aqueous [MoO₂(C₂O₄)(OH)(H₂O)]⁻ ion, distorted octahedral, singlet, ligand bound by 2 carboxyl O; ligand, in any protonation state: oxalate by ωB97M-V/SMD//B3LYP-D4 with no outer waters → HOMO energy -10.136 eV, LUMO energy (may be a diffuse state) -0.044 eV, continuum solvation energy -278.2 kJ/mol, dipole moment (about the center of mass) 10.39 D
Al-terminated D022 Al3V(001) with a flat, clean surface, primitive 2D unit cell of the surface by r2SCAN meta-GGA (remark: not checked against measurements) → fraction of electrons reflected into another band 0.01
cleavage of the Si–Si bond in the Si cluster model Si(SiH₃)₂(OH)-SiH₃ by aqueous OH⁻, 1 further explicit water, etchant at 1 mol/L, associative path by PBE0-D3(BJ)/SMD//B3LYP-D4 (remark: this method missed its lab check; with so few waters the separated reactants lie too high, so the etchant seems too reactive) → Gibbs energy of the product complex relative to the separated reactants (25 °C) -88.0 kJ/mol
elementary step CH₂CH* → CH₂C* + H* on the Si-terminated (011) surface of IrSi (axes b < a < c) by r2SCAN+rVV10//rev-vdW-DF2 (remark: the same calculation in rev-vdW-DF2 missed its lab check) → activation barrier from the adsorbed reactant 1.46 eV
gaseous SbOF3, name: trifluorooxoantimony by r2SCAN-D4//ωB97X-D3(BJ) (remark: not checked against measurements) → vertical ionization energy 12.05 eV, adiabatic ionization energy 11.47 eV, vertical electron affinity 1.78 eV, adiabatic electron affinity 2.99 eV, anion vertical detachment energy 4.28 eV
Si(100)-(2×1), with one H on each dimer atom, etch step (*Si)2(*SiH)SiBr + HF(g) → (*Si)2SiBrF + *SiH2 (HF breaking the Si-Si dimer bond), 1.18 nm² cell by HSE06-D3(BJ)//r2SCAN+rVV10 with a ωB97M-V cluster correction (remark: not checked against measurements) → adsorption energy before reaction (negative if bound) -0.27 eV, reaction energy (from the separated reactants to the product) -1.29 eV
the reaction CHC* → CH* + C* on Al/Rh-terminated RhAl(110) by harmonic transition-state theory on RPBE//rev-vdW-DF2 → log10 of the forward rate constant in s⁻¹ (200 °C) -10.4, log10 of the forward rate constant in s⁻¹ (300 °C) -6.4, log10 of the forward rate constant in s⁻¹ (400 °C) -3.5, log10 of the backward rate constant in s⁻¹ (300 °C, per site at unit coverages) 8.6
aluminum-doped ZrO₂ in the polar Pca2_1 phase, Al on 6.25% of cation sites with compensating V_O on 1.56% of O sites, (001) thin film, in-plane biaxial strain -3%, one Zr₃₀Al₂O₆₃ quasirandom supercell, homogeneous ferroelectric switching with the path passing through the tetragonal polymorph by DFT (PBEsol) (remark: not checked against measurements) → switching barrier 55.6 meV per formula unit, energy of the reversed state relative to the start, with the dopants left in place 41.6 meV per formula unit, spontaneous polarization (half the charge switched along c) 53.7 μC/cm²
[Ru(C₂H₃O₂)(H₂O)₅]⁺(aq), octahedral, singlet, ligand bound by 1 carboxyl O; ligand, in any protonation state: acetate by B3LYP-D4/C-PCM with no outer waters → O-H bond length of the most positive H 0.972 Å, zero-point energy 467.5 kJ/mol, coordination number of Ru 6
gas-phase dissociation AlF3(OMe2) → AlF3 + Me2O by ωB97M-V//ωB97X-D3(BJ) (remark: not checked against measurements) → bond dissociation energy at 0 K 1.52 eV
amorphous Ta2O5 with 4.7 OH per nm², reaction [C6H6N]* + HfCl4 → Cl* + [C6H6N]HfCl3 at a full inhibitor layer of aniline (bound by aniline + OH* → C6H6N* + H2O; 3.9 per nm²), less one molecule per cell,, 1.27 nm² cell by optB88-vdW//r2SCAN+rVV10 (remark: not checked against measurements; in the adsorbed product the ligand only bridges to the surface; one patch of a glass that a learned potential made; the slab has a lower form) → reaction energy (from the separated reactants to the adsorbed products) -0.93 eV
isolated Rb⁰–Zr⁰ atom pair, head-on impact, CM-frame energies, lowest electronic state obtained by scalar-relativistic MP2 (remark: not checked against measurements) → distance of closest approach (at 1000 eV) 0.639 Å, distance of closest approach (at 3000 eV) 0.459 Å
MoO₂Br₂* on Si-terminated Mo₃Si(110) by rev-vdW-DF2 (remark: this method missed its lab check) → adsorption energy (negative if bound) -3.38 eV, formation energy (against Mo(s), HBr(g), H2O(g) and H2(g)) -4.01 eV
gas-phase dissociative ionization e⁻ + ZrCl3(OPh) → ZrCl2(OPh) + Cl⁺ + 2 e⁻ by B2GP-PLYP-D3(BJ)//ωB97X-D3(BJ) (remark: not checked against measurements) → thermochemical threshold energy at 0 K 17.91 eV
(110)-stacked superlattice of perovskite-structured SrTiO₃ and SrZrO₃, cation planes per layer: 1 and 1, stress: zero, space group: P21, axes: pseudocubic with a ≤ b by r2SCAN+rVV10 (remark: not checked against measurements; omits the quantum motion that keeps real SrTiO3 non-polar) → mean polar displacement of Ti along a 0.000 Å, mean polar displacement of Ti along b 0.000 Å, mean polar displacement of Ti along c 0.195 Å
gaseous WCl5(OMe2), name: pentachloro(dimethyl ether)tungsten by ωB97X-D3(BJ) → Hirshfeld charge on the W atom 0.49 e, least positive Hirshfeld charge on one Cl atom -0.18 e, most positive Hirshfeld charge on one Cl atom -0.10 e, Hirshfeld charge on the dimethyl ether ligand 0.23 e, Hirshfeld spin population on the W atom 0.75, lowest Hirshfeld spin population on one Cl atom 0.00